Calculated properties

| crystal | space group | system | method | remark | result |
|---|---|---|---|---|---|
| rhombohedral Sr₃Zn₃Si₂Ge | R32 | - | PBEsol+D3(BJ) | - | average DOS within approximately ±0.4 eV of the Fermi level 0.373 states/eV per atom |
| Cd3S2Se | Immm | neutral Cd vacancy (site 2 of 2), 30-atom cell, from the pure elements | SevenNet-0 (machine-learned potential) | - | formation energy 1.59 eV |
| LuSc3H4O4Se4 | Cm | - | DFT-PBEsol | - | m_e* 1.18 m_e |
| Na3NbS2Se2 | Fmm2 | neutral Se-on-Nb antisite, 32-atom cell | r2SCAN+rVV10 | - | calculated largest energy gap near the Fermi level 1.101 eV; calculated highest occupied to lowest unoccupied eigenvalue gap 0.556 eV |
| hexagonal Zr₂RuGa₃ | P6₃/mmc | - | PET-OMat-S (machine-learned potential) | - | Hill-averaged shear modulus G_H 74.94 GPa; E_Hill 189.6 GPa; elastic constant C11 209.2 GPa; elastic constant C12 88.60 GPa; elastic constant C13 91.90 GPa; elastic constant C33 251.4 GPa |
| orthorhombic Cs₂LiSb | Cmcm | - | DFT-PBEsol | doubtful | hole effective mass (harmonic mean over directions) 1.981 m_e |
| monoclinic BaLa₅Sb₆ | C2/m | - | BEEF-vdW | doubtful: it includes the strain energy of another functional's geometry | ΔE_f -1.17 eV atom⁻¹ |
| tetragonal Rh₈Sn | I4/mmm | - | r2SCAN+SOC | - | volume 14.4 Å3/atom |
| rhombohedral CaB₂GeO₆ | R-3 | In-for-Ge substitution, site fraction 1/4 | DFT-r2SCAN | - | net spin magnetization integrated over the cell 1 Bohr magnetons; maximum atom-resolved spin moment 0.068 Bohr magnetons |
| tetragonal SnGe₁₁ | P-4m2 | B-for-Ge substitution (site 1 of 6), site fraction 1/44 | SevenNet-0 (machine-learned potential) | - | substitution energy 1.11 eV |
| PdAl2 | Fm-3m | Pt substituting for Pd, 6.25% Pt | DFT-PBEsol | doubtful | average DOS within approximately ±0.4 eV of the Fermi level 0.346 states/eV per atom |
| monoclinic ZnCoTe₂O₆ | P2₁/c | - | DFT-HSE06 | - | K_0 85 GPa |
| tetragonal Fe₄Pt₄Ni | I4/mmm | (100) surface plane, film thickness 8.1 Å | DFT-r2SCAN | - | average DOS within approximately ±0.2 eV of the Fermi level 0.745 states/eV per atom; spin polarization ratio near the Fermi energy -58.25 %; maximum atom-resolved spin moment 3.251 Bohr magnetons |
| K2HgSeTe | P21/m | - | DFT-HSE06 | - | a-axis lattice constant 8.512 Å; cell length b 4.567 Å; lattice constant c 10.43 Å; density 4.172 g/cm³; average nearest-neighbor distance 2.865 Å; lattice angle β of the conventional cell 107.6 ° |
| tetragonal Na₂LiPSe₄ | I-4 | (100) surface plane, film thickness 3.6 Å | HISS | - | CBM depth below vacuum 3.05 eV |
| RuNi2Cu2Al5 | - | (110) film, about 8 Å thick (on the ordered crystal's own axes), with Pt for the outermost Al | DFT-PBEsol | - | work function φ 5.08 eV |